Computed values

Q: What does r²SCAN+U give for Mg₃CoO₄ [No. 65]?
A: The elastic shear modulus is 119 GPa, the tensile modulus is 290 GPa, the Poisson's coefficient ν is 0.22, the D_calc is 4.33 g/cm3, the hydrostatic bulk modulus is 173 GPa and the universal anisotropy factor AU is 0.13.

Q: What does r²SCAN+U give for Eu₂FeVO₆ [No. 14]?
A: The 5d-projected electron count per Eu site in the occupied bands is 1.0, the barycentre of the filled part of the Eu 5d band referenced to the Fermi energy is -4.70 eV, the 4f-projected electron count per Eu site in the occupied bands is 6.5, the barycentre of the filled part of the Eu 4f band referenced to the Fermi energy is -0.75 eV, the 3d-projected electron count per Fe site in the occupied bands is 5.7 and the barycentre of the filled part of the Fe 3d band referenced to the Fermi energy is -7.06 eV.

Task: estimate the r2SCAN result for TaRu₃Ge₂ [No. 123].
Answer: elastic stiffness C11 363 GPa, elastic stiffness C12 152 GPa, elastic stiffness C13 204 GPa, elastic stiffness C33 364 GPa, elastic stiffness C44 66.2 GPa and elastic stiffness C66 92.5 GPa

Task: estimate the r²SCAN+U result for Ca₃LaCr₂Ti₂O₁₂ [No. 1].
Answer: splitting between the top valence band and the next same-spin band 0.06 eV